First-principles data

When a F(Te) center in cubic magnesium cadmium telluride Mg3CdTe4 (space group P-43m) (ordered alloy, under the most favorable growth conditions for the defect, Δμ_F = -5.31 eV and Δμ_Te = -1.03 eV relative to the elemental phases) is calculated with r2SCAN+rVV10 with HSE06 band edges (remark: not checked against measurements), the formation energy with Fermi level at valence band top (charge +1) is 0.49 eV, the formation energy with Fermi level at valence band top (charge 0) is 2.59 eV, the formation energy with Fermi level at valence band top (charge -1) is 4.16 eV and the formation energy with Fermi level in mid gap is 1.87 eV.
When a B(Al) center in cubic indium aluminum phosphide InAl3P4 (space group P-43m) (ordered alloy, under the most favorable growth conditions for the defect, Δμ_B = -0.26 eV and Δμ_Al = -0.79 eV relative to the elemental phases) is calculated with r2SCAN with HSE06 band edges (remark: not checked against measurements), the formation energy with Fermi level at valence band top (charge +2) is 2.17 eV, the formation energy with Fermi level at valence band top (charge 0) is 1.64 eV and the formation energy with Fermi level in mid gap is 1.64 eV.
We ran r2SCAN with HSE06 band edges on a Nb(Mg) center in cubic magnesium zinc selenide MgZn7Se8 (space group F-43m) (ordered alloy, under the most favorable growth conditions for the defect, Δμ_Nb = -0.35 eV and Δμ_Mg = -1.41 eV relative to the elemental phases) (remark: an unsure finite-size correction; not checked against measurements) and found that its formation energy with Fermi level at valence band top (charge +3) is -0.66 eV.
We ran r2SCAN+rVV10 with HSE06 band edges on Zr on Ge's site in Ge4SeS3 (space group P-1) (an ordered alloy, on the 2i site with 2 S + 1 Se neighbours at a mean 2.48 Å, in the growth that favours it most, with chemical potentials relative to the elements of -4.2 eV for Zr and 0 eV for Ge) (remark: not checked against measurements) and found that its formation energy with Fermi level at valence band top (charge +2) is 0.91 eV, its formation energy with Fermi level at valence band top (charge +1) is 1.54 eV, its formation energy with Fermi level at valence band top (charge 0) is 2.79 eV and its formation energy with Fermi level in mid gap is 2.35 eV.